| crystal | symmetry | case | functional | remark | result |
|---|---|---|---|---|---|
| cubic zinc monoselenide | - | N_Se–Vac_Se, q = +1 | DFT-r2SCAN | - | q_Bader(Zn) for one atom 4.9 Å from the defect center 0.78 e; q_Bader(Se) averaged over 4 atoms 5.2 Å from the defect center -0.81 e; q_Bader(Se) averaged over 2 atoms 5.3 Å from the defect center -0.80 e; q_Bader(Se) averaged over 2 atoms 5.4 Å from the defect center -0.80 e; q_Bader(Se) for one atom 5.9 Å from the defect center -0.81 e; q_Bader(Se) for one atom 6.1 Å from the defect center -0.80 e |
| monoclinic hafnium(IV) oxide | P21/c | Al_Hf–Ta_Hf, charge +1, spin 1/2, about C1 symmetry, nucleus: Hf with 7 O at 2.03 to 2.31 Å, 2.31 Å from the atom with the most spin | DD-PBE0 on HSE06 geometries | a lower, rearranged state exists; the isotropic part lacks core polarization | isotropic hyperfine coupling constant of ¹⁷⁷Hf -13.8 MHz; dipolar ¹⁷⁷Hf hyperfine coupling constant T (A∥ = a_iso + 2T) -0.75 MHz |